Simulation summary

Sc2MnIr5B2 [P4/mbm] was studied in r²SCAN, where its ΔHf equals -0.86 eV per atom.
Within r²SCAN, HfCoRhCu [Pmmm] is found to have a ΔHf of -0.40 eV per atom.
Within r2SCAN+rVV10, Na2Cu2Te3 [C2/m] is found to have a ΔHf of -0.50 eV per atom.
Pt19Ge12 [C2] was studied in r²SCAN, where its ΔHf equals -0.34 eV per atom.
Within r²SCAN, Na2ZrSnS4 [P2/m] is found to have a ΔHf of -1.36 eV per atom.
Within r²SCAN, CsIO4 [Pnma] is found to have a ΔHf of -0.75 eV per atom.
Within r²SCAN, Li5IrO5 [C2/m] is found to have a ΔHf of -1.72 eV per atom.
Within r²SCAN, Th4PdPt3 [Pmm2] is found to have a ΔHf of -1.17 eV per atom.
AgHf4S8 [R-3m] was studied in r²SCAN, where its ΔHf equals -1.59 eV per atom.
Y3Fe4Si4 [I-43m] was studied in r²SCAN, where its ΔHf equals -0.48 eV per atom.
BaPd2SnP [P4/nmm] was studied in r²SCAN, where its ΔHf equals -0.79 eV per atom.
Within r2SCAN+rVV10, MgScInI6 [P312] is found to have a ΔHf of -1.11 eV per atom.
Ba3Mn2ScO9 [P-3m1] was studied in r2SCAN+U, where its ΔHf equals -2.72 eV per atom.
Within r²SCAN, Zr2TcIr [Fm-3m] is found to have a ΔHf of -0.79 eV per atom.
Within r2SCAN+U, MnV2(PO4)3 [C2/c] is found to have a ΔHf of -2.50 eV per atom.
Within r²SCAN, La2Pd2Zn15 [R-3m] is found to have a ΔHf of -0.38 eV per atom.